compound, space group, system, functional, remark, energy barrier for dissociating gaseous H2O on the surface (r²SCAN) [eV]
Ta3B4As, P-6m2, (0001) surface, DFT (r2SCAN), "on the Ta side of (0001), with the saddle 0.34 eV below the gas", 0.00